Relaxed structures from a DFT study of a Ge vacancy near the interface of pseudomorphic Si0.5Ge0.5 on Si(001)

They can include metastable forms and reference structures, such as a clean host or a free molecule. Learned potentials proposed many of the starting structures, and made any amorphous part.

A periodic cell (Ge59Si180, charge -1, net moment 1 μB), relaxed in r2SCAN:
239
Lattice="12.174 0 0 0 12.174 0 0 0 33.1968" pbc="T T T"
Ge 7.908 0.599 0.706
Si 11.588 1.82 0.69
Si 3.043 3.024 0.744
Si 6.672 4.268 0.686
Ge 10.343 5.473 0.68
Ge 1.832 6.672 0.728
Si 5.464 7.966 0.701
Ge 9.116 9.165 0.714
Ge 0.627 10.314 0.712
Si 4.268 11.574 0.739
Ge 0.024 0.023 2.126
Si 3.652 1.209 2.126
Ge 7.249 2.456 2.123
Ge 10.994 3.631 2.114
Si 2.412 4.819 2.124
Ge 6.071 6.112 2.067
Ge 9.783 7.319 2.141
Si 1.228 8.5 2.135
Si 4.893 9.764 2.109
Si 8.481 10.964 2.139
Si 1.862 0.616 3.528
Si 5.444 1.794 3.532
Ge 9.125 3.046 3.536
Si 0.624 4.263 3.534
Ge 4.226 5.478 3.514
Ge 7.897 6.732 3.538
Si 11.634 7.883 3.526
Ge 3.056 9.151 3.52
Si 6.683 10.365 3.523
Ge 10.318 11.557 3.522
Si 6.079 -0.001 4.914
Si 0.022 6.073 4.901
Si 3.643 7.309 4.914
Si 7.287 8.566 4.909
Ge 10.993 9.699 4.919
Si 2.465 11.004 4.917
Ge 9.722 1.213 5.002
Ge 1.224 2.432 4.954
Ge 4.861 3.623 4.956
Ge 8.496 4.879 4.977
Si 7.85 0.615 6.341
Ge 1.838 6.673 6.329
Ge 5.472 7.907 6.297
Ge 9.125 9.087 6.338
Ge 0.644 10.416 6.346
Si 4.263 11.599 6.29
Si 11.574 1.819 6.383
Si 3.034 3.063 6.377
Si 6.686 4.224 6.365
Ge 10.394 5.486 6.359
Si 7.264 2.416 7.726
Si 10.996 3.634 7.73
Ge 4.847 9.775 7.71
Ge 8.55 10.982 7.735
Si 0.002 0.037 7.787
Ge 3.656 1.221 7.753
Si 2.46 4.862 7.758
Ge 6.085 6.061 7.761
Si 9.722 7.279 7.783
Ge 1.201 8.532 7.767
Ge 9.137 3.02 9.079
Si 7.921 6.687 9.145
Si 1.811 0.624 9.16
Si 5.486 1.866 9.153
Ge 0.63 4.243 9.169
Si 4.246 5.462 9.154
Ge 11.525 7.906 9.217
Ge 3.038 9.168 9.206
Ge 6.698 10.354 9.153
Si 10.38 11.55 9.151
Si 4.827 3.658 10.525
Ge 8.504 4.852 10.534
Ge 6.113 0.047 10.566
Ge 9.737 1.19 10.552
Si 1.269 2.415 10.576
Si 0.039 6.069 10.593
Ge 3.665 7.274 10.603
Ge 7.31 8.491 10.586
Si 10.912 9.767 10.585
Si 2.416 11.028 10.556
Si 7.918 0.67 12
Ge 11.604 1.81 11.972
Si 3.074 3.001 11.952
Ge 6.662 4.16 11.972
Ge 10.357 5.483 11.961
Si 1.839 6.615 11.996
Si 5.491 7.888 12.008
Si 9.106 9.211 11.988
Ge 0.602 10.377 11.953
Ge 4.217 11.682 11.979
Ge 1.238 8.48 13.346
Ge 4.903 9.784 13.344
Si 0.062 0.014 13.401
Si 3.995 1.412 13.425
Si 7.016 2.288 13.436
Ge 10.878 3.622 13.424
Si 2.444 4.785 13.366
Ge 6.041 6.029 13.415
Ge 9.677 7.35 13.368
Si 8.551 11.048 13.361
Ge 2.015 0.649 14.673
Si 8.92 3.033 14.718
Si 0.612 4.226 14.749
Si 10.383 11.604 14.747
Si 4.289 5.168 14.818
Si 7.861 6.732 14.788
Ge 11.544 7.949 14.795
Ge 3.114 9.007 14.793
Ge 6.652 10.679 14.796
Ge 9.69 1.259 16.145
Si 8.465 4.876 16.138
Si 5.952 0.516 16.179
Ge 1.25 2.421 16.175
Si 4.984 3.187 16.16
Ge 0.007 6.047 16.169
Si 3.707 7.098 16.161
Ge 7.262 8.646 16.15
Si 10.947 9.808 16.166
Ge 2.49 10.943 16.171
Si 11.552 1.833 17.541
Si 6.665 4.205 17.512
Si 10.3 5.448 17.521
Si 1.86 6.669 17.55
Si 5.455 7.891 17.533
Si 9.14 9.169 17.538
Si 0.603 10.365 17.534
Si 4.315 11.639 17.547
Si 7.857 0.647 17.563
Si 3.1 3.013 17.572
Si 12.159 0.008 18.904
Si 10.949 3.652 18.907
Si 2.462 4.853 18.913
Si 6.084 6.061 18.879
Si 9.734 7.305 18.871
Si 1.224 8.522 18.878
Si 4.873 9.752 18.874
Si 8.494 10.975 18.899
Si 3.624 1.204 18.966
Si 7.333 2.462 18.95
Si 7.913 6.685 20.242
Si 11.567 7.905 20.238
Si 3.041 9.152 20.245
Si 1.794 0.605 20.298
Si 5.481 1.833 20.282
Si 9.149 3.053 20.304
Si 0.614 4.257 20.257
Si 4.272 5.482 20.274
Si 6.688 10.335 20.264
Si 10.329 11.574 20.26
Si 9.742 1.215 21.646
Si 1.203 2.441 21.642
Si 4.873 3.657 21.642
Si 8.53 4.885 21.639
Si 0.004 6.089 21.616
Si 3.654 7.32 21.613
Si 7.303 8.509 21.618
Si 10.949 9.733 21.607
Si 2.421 10.951 21.638
Si 6.084 12.169 21.628
Si 7.909 0.602 22.995
Si 11.561 1.828 23.009
Si 3.039 3.049 22.993
Si 6.701 4.267 22.997
Si 10.357 5.488 22.994
Si 1.828 6.704 22.979
Si 5.477 7.914 22.985
Si 9.13 9.123 22.98
Si 0.594 10.34 22.989
Si 4.255 11.566 22.989
Si 2.432 4.878 24.349
Si 4.869 9.74 24.348
Si 8.522 10.949 24.35
Si 3.649 1.22 24.351
Si 7.306 2.434 24.353
Si 10.953 3.659 24.36
Si 6.085 6.091 24.355
Si 9.743 7.309 24.356
Si 1.211 8.52 24.352
Si 12.172 12.17 24.357
Si 1.825 0.61 25.714
Si 5.477 1.827 25.711
Si 9.128 3.044 25.72
Si 0.608 4.269 25.716
Si 4.258 5.48 25.714
Si 7.914 6.697 25.716
Si 11.564 7.916 25.722
Si 3.041 9.132 25.708
Si 6.695 10.344 25.712
Si 10.344 11.563 25.717
Si 6.086 0 27.072
Si 9.739 1.217 27.08
Si 1.218 2.441 27.074
Si 4.869 3.652 27.075
Si 8.518 4.869 27.081
Si 12.171 6.09 27.084
Si 3.647 7.306 27.073
Si 7.303 8.521 27.078
Si 10.955 9.742 27.084
Si 2.436 10.959 27.072
Si 7.908 0.609 28.438
Si 11.569 1.829 28.439
Si 3.044 3.047 28.438
Si 6.693 4.257 28.443
Si 10.345 5.477 28.444
Si 1.825 6.702 28.443
Si 5.474 7.908 28.433
Si 9.125 9.133 28.444
Si 0.613 10.355 28.436
Si 4.261 11.566 28.434
Si 0.013 0.006 29.802
Si 3.651 1.218 29.799
Si 7.298 2.429 29.808
Si 10.959 3.651 29.805
Si 2.439 4.875 29.802
Si 6.078 6.083 29.8
Si 9.729 7.303 29.803
Si 1.218 8.533 29.801
Si 4.868 9.736 29.789
Si 8.518 10.962 29.805
Si 1.838 0.608 31.175
Si 5.465 1.828 31.172
Si 9.13 3.037 31.163
Si 0.619 4.255 31.162
Si 4.259 5.48 31.176
Si 7.898 6.696 31.164
Si 11.56 7.92 31.152
Si 3.05 9.135 31.162
Si 6.684 10.35 31.157
Si 10.356 11.575 31.154
Si 9.766 1.222 32.527
Si 1.236 2.436 32.54
Si 4.846 3.648 32.546
Si 8.485 4.855 32.513
Si 0.005 6.091 32.495
Si 3.668 7.319 32.529
Si 7.278 8.524 32.52
Si 10.956 9.748 32.505
Si 2.473 10.959 32.536
Si 6.057 12.165 32.523

A periodic cell (Ge59Si180, charge -1, net moment 1 μB), relaxed in r2SCAN:
239
Lattice="12.174 0 0 0 12.174 0 0 0 33.1968" pbc="T T T"
Ge 7.909 0.6 0.705
Si 11.588 1.821 0.69
Si 3.042 3.023 0.744
Si 6.673 4.268 0.686
Ge 10.344 5.473 0.68
Ge 1.833 6.672 0.727
Si 5.464 7.966 0.702
Ge 9.115 9.166 0.713
Ge 0.626 10.314 0.712
Si 4.267 11.574 0.739
Ge 0.023 0.023 2.125
Si 3.652 1.209 2.127
Ge 7.251 2.457 2.124
Ge 10.996 3.632 2.114
Si 2.412 4.817 2.124
Ge 6.074 6.112 2.068
Ge 9.784 7.32 2.139
Si 1.228 8.499 2.133
Si 4.892 9.765 2.11
Si 8.483 10.966 2.139
Si 1.861 0.616 3.529
Si 5.445 1.795 3.531
Ge 9.129 3.046 3.537
Si 0.624 4.263 3.537
Ge 4.226 5.476 3.51
Ge 7.902 6.731 3.539
Si 11.635 7.883 3.525
Ge 3.054 9.153 3.52
Si 6.684 10.367 3.52
Ge 10.32 11.558 3.525
Si 6.08 0 4.913
Si 0.021 6.075 4.902
Si 3.642 7.307 4.908
Si 7.291 8.568 4.904
Ge 10.998 9.699 4.92
Si 2.461 11.006 4.92
Ge 9.726 1.215 5.005
Ge 1.223 2.431 4.955
Ge 4.863 3.623 4.956
Ge 8.504 4.878 4.981
Si 7.853 0.615 6.339
Ge 1.836 6.679 6.325
Ge 5.473 7.907 6.282
Ge 9.13 9.082 6.334
Si 4.263 11.6 6.288
Si 11.577 1.819 6.391
Si 3.035 3.064 6.375
Si 6.69 4.224 6.363
Ge 10.399 5.482 6.371
Ge 0.642 10.421 6.357
Si 7.268 2.416 7.724
Si 11.004 3.629 7.748
Si 2.455 4.866 7.748
Ge 6.089 6.068 7.748
Ge 4.846 9.769 7.696
Ge 8.561 10.98 7.725
Si 0.001 0.043 7.806
Ge 3.656 1.223 7.752
Si 9.722 7.278 7.787
Ge 1.206 8.536 7.773
Si 5.487 1.868 9.148
Ge 9.136 3.013 9.091
Si 4.24 5.483 9.126
Si 7.917 6.683 9.146
Ge 6.708 10.332 9.124
Si 1.819 0.63 9.176
Ge 0.645 4.242 9.186
Ge 11.528 7.906 9.217
Ge 3.046 9.176 9.211
Si 10.373 11.551 9.166
Ge 6.125 0.021 10.524
Si 4.819 3.684 10.488
Ge 8.495 4.846 10.54
Ge 9.728 1.189 10.581
Si 1.287 2.416 10.607
Si 0.029 6.067 10.596
Ge 3.662 7.276 10.599
Ge 7.317 8.49 10.584
Si 10.927 9.769 10.588
Si 2.434 11.038 10.57
Si 7.885 0.63 12.008
Ge 11.607 1.812 11.992
Si 3.112 3.042 11.968
Ge 6.623 4.174 11.962
Ge 10.345 5.472 11.969
Si 1.826 6.627 11.99
Si 5.491 7.889 11.998
Si 9.124 9.2 11.983
Ge 0.619 10.388 11.96
Ge 4.267 11.674 11.98
Si 0.147 0.041 13.413
Si 4.172 1.458 13.382
Si 6.84 2.24 13.382
Ge 10.79 3.593 13.436
Si 2.406 4.81 13.374
Ge 6.012 6.04 13.418
Ge 9.673 7.339 13.373
Ge 1.243 8.491 13.351
Ge 4.936 9.773 13.35
Si 8.587 11.023 13.367
Ge 2.138 0.708 14.704
Si 8.795 2.967 14.745
Si 0.556 4.223 14.748
Si 10.436 11.608 14.746
Si 4.221 5.288 14.84
Si 7.862 6.68 14.787
Ge 11.543 7.948 14.795
Ge 3.112 9.06 14.794
Ge 6.722 10.556 14.823
Si 6.007 0.339 16.128
Ge 9.673 1.226 16.149
Si 4.917 3.358 16.108
Si 8.437 4.84 16.145
Ge 1.259 2.45 16.178
Ge 12.167 6.049 16.173
Si 3.677 7.18 16.171
Ge 7.289 8.561 16.164
Si 10.956 9.804 16.169
Ge 2.512 10.972 16.185
Si 11.549 1.83 17.526
Si 6.621 4.224 17.512
Si 10.286 5.432 17.517
Si 9.15 9.151 17.545
Si 0.61 10.375 17.532
Si 7.846 0.59 17.562
Si 3.105 3.064 17.568
Si 1.846 6.683 17.557
Si 5.454 7.889 17.551
Si 4.354 11.611 17.555
Si 12.158 0.011 18.901
Si 3.646 1.218 18.927
Si 7.306 2.443 18.91
Si 10.945 3.644 18.902
Si 2.447 4.868 18.927
Si 6.077 6.062 18.898
Si 9.734 7.29 18.876
Si 1.22 8.531 18.884
Si 4.875 9.742 18.898
Si 8.505 10.953 18.915
Si 11.564 7.902 20.243
Si 1.813 0.612 20.27
Si 5.479 1.831 20.276
Si 9.126 3.041 20.275
Si 0.603 4.261 20.262
Si 4.263 5.484 20.286
Si 7.909 6.688 20.251
Si 3.041 9.143 20.257
Si 6.693 10.327 20.278
Si 10.337 11.565 20.267
Si 9.734 1.214 21.635
Si 1.206 2.437 21.631
Si 4.87 3.653 21.642
Si 8.525 4.874 21.628
Si 12.172 6.088 21.624
Si 3.649 7.316 21.629
Si 7.305 8.506 21.633
Si 10.952 9.729 21.615
Si 2.422 10.957 21.628
Si 6.084 12.169 21.627
Si 7.908 0.602 22.993
Si 11.559 1.826 22.995
Si 3.036 3.045 22.991
Si 6.699 4.264 22.994
Si 10.348 5.483 22.991
Si 1.823 6.699 22.988
Si 5.476 7.912 22.994
Si 9.131 9.123 22.988
Si 0.599 10.341 22.987
Si 4.254 11.566 22.987
Si 3.647 1.218 24.35
Si 7.304 2.433 24.353
Si 10.953 3.655 24.355
Si 2.43 4.872 24.352
Si 6.084 6.087 24.357
Si 9.739 7.304 24.358
Si 1.211 8.52 24.354
Si 4.867 9.741 24.351
Si 8.521 10.951 24.352
Si 12.168 12.17 24.352
Si 1.822 0.609 25.711
Si 5.475 1.826 25.711
Si 9.129 3.042 25.717
Si 0.605 4.266 25.716
Si 4.257 5.476 25.715
Si 7.912 6.695 25.718
Si 11.563 7.914 25.721
Si 3.04 9.131 25.711
Si 6.693 10.345 25.713
Si 10.343 11.563 25.717
Si 6.085 0 27.073
Si 9.738 1.217 27.081
Si 1.216 2.438 27.075
Si 4.869 3.649 27.076
Si 8.519 4.866 27.081
Si 12.171 6.089 27.083
Si 3.647 7.304 27.073
Si 7.301 8.521 27.078
Si 10.953 9.741 27.083
Si 2.433 10.958 27.072
Si 7.907 0.609 28.438
Si 11.568 1.828 28.439
Si 3.043 3.045 28.438
Si 6.693 4.256 28.442
Si 10.345 5.477 28.443
Si 1.825 6.7 28.443
Si 5.473 7.907 28.434
Si 9.124 9.133 28.443
Si 0.611 10.353 28.436
Si 4.258 11.566 28.434
Si 0.011 0.005 29.802
Si 3.65 1.218 29.799
Si 7.298 2.429 29.808
Si 10.959 3.651 29.805
Si 2.439 4.873 29.802
Si 6.079 6.082 29.8
Si 9.729 7.303 29.803
Si 1.218 8.532 29.801
Si 4.867 9.736 29.79
Si 8.517 10.962 29.805
Si 1.836 0.606 31.175
Si 5.465 1.828 31.172
Si 9.13 3.038 31.162
Si 0.619 4.255 31.162
Si 4.26 5.479 31.176
Si 7.898 6.696 31.164
Si 11.56 7.919 31.151
Si 3.049 9.134 31.163
Si 6.683 10.35 31.157
Si 10.354 11.575 31.154
Si 9.767 1.223 32.527
Si 1.236 2.434 32.54
Si 4.846 3.648 32.547
Si 8.486 4.856 32.513
Si 0.006 6.092 32.494
Si 3.669 7.319 32.529
Si 7.277 8.525 32.52
Si 10.955 9.748 32.505
Si 2.472 10.959 32.536
Si 6.057 12.166 32.524

A periodic cell (Ge59Si180), relaxed in r2SCAN:
239
Lattice="12.174 0 0 0 12.174 0 0 0 33.1968" pbc="T T T"
Ge 7.908 0.591 0.708
Si 11.589 1.813 0.692
Si 3.045 3.017 0.746
Si 6.673 4.261 0.688
Ge 10.344 5.467 0.683
Ge 1.834 6.666 0.731
Si 5.466 7.96 0.705
Ge 9.116 9.159 0.718
Ge 0.628 10.307 0.716
Si 4.269 11.567 0.742
Ge 0.025 0.016 2.127
Si 3.653 1.202 2.127
Ge 7.248 2.449 2.124
Ge 10.995 3.624 2.113
Si 2.415 4.812 2.125
Ge 6.075 6.105 2.07
Ge 9.784 7.313 2.142
Si 1.229 8.493 2.137
Si 4.895 9.758 2.112
Si 8.481 10.958 2.142
Si 1.862 0.61 3.528
Si 5.443 1.788 3.533
Ge 9.124 3.041 3.532
Si 0.626 4.254 3.529
Ge 4.229 5.472 3.514
Ge 7.899 6.727 3.541
Si 11.635 7.878 3.526
Ge 3.058 9.144 3.521
Si 6.683 10.36 3.526
Ge 10.318 11.554 3.522
Si 0.024 6.063 4.893
Si 3.645 7.302 4.915
Si 7.287 8.559 4.911
Ge 10.992 9.696 4.916
Si 2.466 10.997 4.915
Si 6.08 12.169 4.915
Ge 9.722 1.213 4.999
Ge 1.223 2.426 4.952
Ge 4.86 3.617 4.956
Ge 8.498 4.871 4.977
Si 7.852 0.615 6.338
Ge 1.838 6.656 6.32
Ge 5.472 7.902 6.3
Ge 9.124 9.084 6.335
Ge 0.645 10.41 6.34
Si 4.263 11.594 6.289
Si 11.572 1.819 6.378
Si 3.033 3.057 6.377
Si 6.686 4.218 6.363
Ge 10.399 5.48 6.353
Si 7.269 2.415 7.726
Si 11.003 3.634 7.733
Ge 1.19 8.512 7.747
Ge 4.845 9.773 7.71
Ge 8.551 10.983 7.73
Si 0.005 0.036 7.774
Ge 3.655 1.215 7.752
Si 2.458 4.852 7.761
Ge 6.082 6.05 7.76
Si 9.725 7.273 7.771
Si 5.487 1.863 9.147
Ge 9.143 3.024 9.077
Si 7.924 6.681 9.128
Ge 6.697 10.364 9.15
Si 10.39 11.541 9.138
Si 1.806 0.623 9.154
Ge 0.631 4.245 9.183
Si 4.243 5.451 9.156
Ge 11.523 7.894 9.209
Ge 3.021 9.143 9.18
Ge 9.773 1.19 10.529
Si 4.836 3.646 10.532
Ge 8.521 4.863 10.532
Si 2.367 10.992 10.517
Ge 6.107 0.058 10.573
Si 1.273 2.41 10.588
Si 0.036 6.074 10.606
Ge 3.657 7.267 10.595
Ge 7.314 8.487 10.558
Si 10.905 9.755 10.573
Ge 4.183 11.582 11.906
Si 7.971 0.636 11.96
Ge 11.616 1.798 11.992
Si 3.073 3.037 11.96
Ge 6.66 4.223 11.955
Ge 10.362 5.484 11.982
Si 1.836 6.634 12.004
Si 5.501 7.883 11.967
Si 9.102 9.188 11.965
Ge 0.575 10.364 11.96
Si 3.694 1.23 13.342
Ge 4.914 9.754 13.319
Si 8.533 11.012 13.341
Si 7.302 2.392 13.361
Ge 10.932 3.628 13.441
Si 2.443 4.815 13.381
Ge 6.057 6.077 13.42
Ge 9.687 7.362 13.38
Ge 1.244 8.498 13.372
Si 12.165 12.151 13.428
Si 5.591 1.499 14.701
Ge 6.589 10.819 14.745
Ge 1.886 0.577 14.757
Si 9.031 3.069 14.793
Si 0.629 4.241 14.774
Si 4.262 5.314 14.803
Si 7.862 6.792 14.8
Ge 11.551 7.962 14.816
Ge 3.135 9.058 14.806
Si 10.315 11.583 14.771
Si 4.92 3.402 16.122
Ge 7.265 8.748 16.15
Ge 9.452 1.153 16.205
Ge 1.158 2.401 16.197
Si 8.465 4.922 16.16
Ge 0.013 6.061 16.189
Si 3.71 7.179 16.189
Si 11.012 9.833 16.193
Ge 2.735 11.003 16.245
Si 6.663 4.212 17.519
Si 10.303 5.456 17.544
Si 0.726 10.393 17.549
Si 7.458 0.45 17.618
Si 11.423 1.775 17.56
Si 3.072 2.981 17.552
Si 1.872 6.678 17.567
Si 5.489 7.922 17.555
Si 9.172 9.194 17.558
Si 4.731 11.696 17.634
Si 7.256 2.405 18.93
Si 10.918 3.632 18.911
Si 2.464 4.833 18.903
Si 6.091 6.065 18.887
Si 9.735 7.312 18.887
Si 1.245 8.526 18.9
Si 4.912 9.742 18.947
Si 12.171 12.17 18.915
Si 3.705 1.197 18.952
Si 8.479 10.957 18.953
Si 0.61 4.237 20.246
Si 11.572 7.907 20.249
Si 1.834 0.598 20.272
Si 5.467 1.86 20.349
Si 9.11 3.009 20.277
Si 4.27 5.477 20.276
Si 7.918 6.674 20.259
Si 3.05 9.148 20.278
Si 6.715 10.287 20.348
Si 10.34 11.565 20.278
Si 1.224 2.429 21.63
Si 8.519 4.851 21.63
Si 0.007 6.073 21.61
Si 3.659 7.307 21.63
Si 10.95 9.722 21.625
Si 2.428 10.954 21.648
Si 9.742 1.205 21.651
Si 4.866 3.681 21.685
Si 7.317 8.466 21.678
Si 6.09 12.161 21.653
Si 7.917 0.592 23.012
Si 11.574 1.819 23
Si 3.032 3.049 23.013
Si 6.707 4.265 23.021
Si 10.356 5.463 22.982
Si 1.826 6.69 22.984
Si 5.475 7.89 23.017
Si 9.145 9.103 23.012
Si 0.598 10.338 22.998
Si 4.258 11.561 23.008
Si 3.65 1.215 24.364
Si 7.311 2.425 24.368
Si 10.962 3.646 24.359
Si 2.426 4.872 24.367
Si 6.089 6.078 24.386
Si 9.754 7.28 24.367
Si 1.215 8.511 24.355
Si 4.869 9.729 24.363
Si 8.527 10.937 24.366
Si 12.172 12.165 24.362
Si 1.825 0.603 25.722
Si 5.479 1.819 25.723
Si 9.138 3.034 25.725
Si 0.605 4.261 25.729
Si 4.257 5.466 25.731
Si 7.923 6.686 25.732
Si 11.572 7.9 25.729
Si 3.041 9.12 25.718
Si 6.697 10.334 25.724
Si 10.349 11.556 25.728
Si 9.742 1.209 27.09
Si 1.218 2.432 27.084
Si 4.87 3.64 27.089
Si 8.526 4.857 27.091
Si 0.002 6.081 27.098
Si 3.649 7.296 27.084
Si 7.309 8.512 27.089
Si 10.959 9.73 27.088
Si 2.436 10.949 27.078
Si 6.088 12.164 27.081
Si 7.91 0.601 28.445
Si 11.571 1.82 28.448
Si 3.045 3.036 28.448
Si 5.477 7.899 28.44
Si 0.614 10.344 28.443
Si 4.261 11.557 28.441
Si 6.697 4.247 28.45
Si 10.348 5.47 28.455
Si 1.829 6.692 28.454
Si 9.13 9.126 28.451
Si 3.652 1.208 29.806
Si 7.3 2.42 29.815
Si 10.962 3.643 29.814
Si 2.442 4.865 29.811
Si 6.082 6.074 29.806
Si 9.732 7.296 29.811
Si 1.221 8.524 29.809
Si 4.87 9.727 29.795
Si 8.521 10.955 29.811
Si 0.014 12.17 29.808
Si 1.839 0.598 31.181
Si 5.467 1.819 31.177
Si 9.132 3.029 31.169
Si 0.622 4.247 31.169
Si 4.263 5.472 31.182
Si 7.9 6.689 31.17
Si 11.563 7.912 31.158
Si 3.052 9.127 31.168
Si 6.686 10.342 31.162
Si 10.357 11.567 31.16
Si 9.767 1.214 32.532
Si 1.238 2.427 32.545
Si 4.848 3.64 32.549
Si 8.487 4.848 32.517
Si 0.008 6.085 32.499
Si 3.671 7.312 32.534
Si 7.28 8.517 32.525
Si 10.957 9.741 32.511
Si 2.475 10.951 32.541
Si 6.058 12.157 32.527
